First-principles data

MnReBr6 (P-31m)
functional: r2SCAN+U
largest atomic moment: 4.50 μB
magnetisation: 0.00 T
lead of parallel spins over the best other order: -70 meV per magnetic atom